First-principles data

* Rb2Pb2H5Br in #123: DFT-PBE computed bandgap energy 0.00 eV
* chalcopyrite AgInSe2, external pressure of 6 GPa: LAK computed bandgap energy 0.90 eV; vs lab value: AgInSe2 (chalcopyrite, I-42d) at ambient pressure: band gap = 1.2 eV (298 K)
* HfZrO4 in Pc: GW (G0W0@PBE) computed bandgap energy 5.54 eV
* W2Mo2S3Se5 in Pm, -1.2% biaxial strain in the (001) plane: HSE06@PBE computed bandgap energy 1.22 eV